DFT results

Q: What does r2SCAN give for TiTa5W4 (P4/mmm)?
A: The magnetization M is 0.0 Bohr magnetons per atom.

Q: What does r2SCAN give for VFeCo$_{2}$ (P4/mmm)?
A: The lightness in the CIE L*a*b* color space is 84, the CIELAB a* (+ red, − green) is -2, the b* is 5 and the CIELAB chroma is 5.

Q: What does r2SCAN give for Sc$_{2}$IrPt$_{3}$Si$_{4}$ (P$\bar{4}$m2)?
A: The bulk modulus K is 187 GPa.

Q: What does r2SCAN give for ScAg$_{3}$Zn$_{8}$ (P3m1)?
A: The electric field gradient V$_{zz}$ at Sc is -1.07 ×10²¹ V/m², the asymmetry parameter η of the Sc EFG tensor is 0.00, the magnitude of the Sc quadrupole coupling constant is 5.70 MHz and the highest zero-field quadrupole resonance frequency of the Sc nuclei is 1.22 MHz.

Task: estimate the r2SCAN result for Sr4ZnGa3 (Imm2).
Answer: mean atomic volume 31 A^3/atom

Task: estimate the r2SCAN result for hedyphane (Ca$_{2}$Pb$_{3}$(AsO$_{4}$)$_{3}$Cl).
Answer: CBM effective mass 1.40 m0

Q: What does r²SCAN+rVV10 give for K2PtCl4 (P4/mmm, tetragonal)?
A: The energy separation ΔE to the next valence band is 0.00 eV.

Task: estimate the r2SCAN result for Ca$_{2}$AgAuP$_{2}$ (P$\bar{6}$m2).
Answer: reflectance (λ = 450 nm) 46 %, reflectance (λ = 550 nm) 49 %, reflectance (λ = 633 nm) 41 % and reflectance (λ = 650 nm) 40 %

Q: What does r2SCAN give for V$_{4}$AlSiC$_{2}$ (P$\bar{6}$m2)?
A: The shortest V–C bond length is 2.01 Å, the shortest V–Si bond length is 2.54 Å and the shortest V–Al bond length is 2.72 Å.

Task: estimate the r2SCAN result for TaMoRhPt (Pmmm).
Answer: N(E$_{F}$) 0.44 per eV per atom

Q: What does HSE06 give for UIn2HgI6 (P1, no. 1)?
A: The theoretical minimum direct energy gap is 1.67 eV.

Task: estimate the r2SCAN result for Sc$_{6}$ZnAs$_{2}$ (P$\bar{6}$2m).
Answer: magnetization M 0.7 Bohr magnetons per atom

Task: estimate the r2SCAN result for Mg$_{5}$Rh$_{2}$ (R$\bar{3}$m).
Answer: λ$_{dip}$ (reflectance) 480 nm and reflectivity at the bottom of the spectral dip 48 %

Q: What does HSE06 give for Li$_{3}$Mg$_{2}$PuO$_{6}$ (C2/m)?
A: The theoretical minimum direct energy gap is 3.17 eV.

Task: estimate the r²SCAN+rVV10 result for C$_{2}$H$_{8}$Br$_{3}$CdN (P2$_{1}$/c).
Answer: m$_{e}$*[010] 0.55 m0, effective mass m$_{n}$* for electrons 14° away from [10$\bar{1}$] 0.73 m0 and electron mass 21° off the ab-plane normal 1.1 m0

Task: estimate the r²SCAN+U result for Ba$_{3}$Cr$_{2}$PuO$_{9}$ (P$\bar{3}$m1).
Answer: CBM effective mass 18.00 m0

Task: estimate the r²SCAN+rVV10 result for C11H14O2S (P21).
Answer: shortest C–H bond length 1.08 Å, minimum C–C interatomic distance 1.39 Å, shortest C–O bond length 1.42 Å and shortest O–S bond length 1.50 Å

Task: estimate the r2SCAN result for BaIn$_{4}$Sn$_{3}$ (P4/mmm).
Answer: Bader volume averaged over Ba sites 31.0 Å3, Bader volume averaged over In sites 29.3 Å3 and Bader volume averaged over Sn sites 33.0 Å3

Task: estimate the r2SCAN result for VMnRu (P3m1).
Answer: mean atomic volume 13 A^3/atom

Q: What does r²SCAN+U give for LaCoB5O10 (P21/c)?
A: The magnitude of the Co quadrupole coupling constant is 74.2 MHz and the highest zero-field quadrupole resonance frequency of the Co nuclei is 14.4 MHz.

Task: estimate the r²SCAN+U result for Rb$_{2}$SrNpO$_{4}$ (P2/m).
Answer: energy separation between the spin-up and spin-down valence band maxima 1.59 eV and opposite-spin conduction band edge above the CBM 0.28 eV

Task: estimate the r2SCAN result for TlPbAlF$_{6}$ (Imma).
Answer: shortest Al–F bond length 1.79 Å, shortest Pb–F bond length 2.41 Å and shortest Tl–F bond length 2.76 Å

Task: estimate the r2SCAN result for ordered W$_{0.5}$Mo$_{0.5}$O$_{3}$ (Amm2).
Answer: electric field gradient V$_{zz}$ at W -18.0 ×10²¹ V/m², asymmetry parameter η of the W EFG tensor 0.79, electric field gradient V$_{zz}$ at Mo -8.57 ×10²¹ V/m², asymmetry parameter η of the Mo EFG tensor 0.80, magnitude of the Mo quadrupole coupling constant 4.56 MHz and highest zero-field quadrupole resonance frequency of the Mo nuclei 1.25 MHz

Task: estimate the r2SCAN result for V$_{2}$CrNi (P4/mmm).
Answer: mean atoms-in-molecules (AIM) charge on V 0.71 e, mean atoms-in-molecules (AIM) charge on Cr -0.40 e and mean atoms-in-molecules (AIM) charge on Ni -1.03 e

Task: estimate the r2SCAN result for Ta$_{3}$PdCu (I4mm).
Answer: reflectance (λ = 450 nm) 51 %, reflectance (λ = 550 nm) 53 %, reflectance (λ = 633 nm) 55 % and reflectance (λ = 650 nm) 55 %

Task: estimate the r²SCAN+rVV10 result for recoil-free γ-ray resonance absorption by tin-119 in LaMgSnBi (Pmmm).
Answer: Sn Mössbauer isomer shift with respect to CaSnO$_{3}$ or SnO$_{2}$ 2.38 mm/s, QS(Sn) -1.82 mm/s, electric field gradient V$_{zz}$ at Sn 19.4 ×10²¹ V/m² and asymmetry parameter η of the Sn EFG tensor 0.92

Task: estimate the r²SCAN+U shifted to the HSE06 gap result for Na5Cr3F14 (P21/c).
Answer: photon energy at which the direct absorption coefficient reaches 1 μm⁻¹ 6.57 eV, theoretical optical absorption onset relative to E$_{g}$ 1.46 eV, photon energy at which the direct absorption coefficient reaches 10 μm⁻¹ 7.90 eV, α$_{dir}$(589 nm) 0.00 per μm and maximum theoretical PV efficiency for a 0.5-micrometer-thick absorber (direct absorption only) 0.0 %

Task: estimate the r²SCAN+rVV10 result for BiSb$_{2}$ (C2/m).
Answer: solar absorptivity of the opaque material 48 %, visible light transmission (VLT) through a 10 nm film 14 %, hyperbolic spectral bandwidth Δ(ħω) 0.00 eV and mean imaginary part of the interband dielectric function from 800 to 2500 nm 9.7

Q: What does r²SCAN+rVV10 give for Ba$_{2}$CdBiAs (Cmc2$_{1}$)?
A: The number of 5p electrons per barium atom in filled states is 6.0, the centroid of the occupied Ba 5p PDOS (E$_{VBM}$ = 0) is -13.59 eV, the number of 4d electrons per cadmium atom in filled states is 10, the centroid of the occupied Cd 4d PDOS (E$_{VBM}$ = 0) is -8.89 eV, the number of 6s electrons per bismuth atom in filled states is 1.8 and the centroid of the occupied Bi 6s PDOS (E$_{VBM}$ = 0) is -10.11 eV.

Task: estimate the r2SCAN result for AgRhIrO$_{6}$ (P$\bar{3}$1c).
Answer: mean atoms-in-molecules (AIM) charge on Ag 1.07 e, mean atoms-in-molecules (AIM) charge on Rh 1.71 e, mean atoms-in-molecules (AIM) charge on Ir 2.19 e and mean atoms-in-molecules (AIM) charge on O -0.83 e

Task: estimate the r2SCAN result for Sc$_{4}$Ga$_{3}$Si (Pmm2) (remark: metallic, and in good metals electrons carry most of the heat).
Answer: B/G 1.55, longitudinal wave speed c$_{L}$ 6.09 km s⁻¹, speed of sound (transverse waves) 3.58 km s⁻¹, mean sound velocity v$_{m}$ 3.97 km s⁻¹, T$_{Debye}$ 440 K and glass limit of κ$_{lat}$ 1.0 W/mK

Q: What does r2SCAN give for Ta$_{2}$Co$_{3}$Ir$_{3}$ (Pmmm)?
A: The N(E$_{F}$) is 0.57 per eV per atom.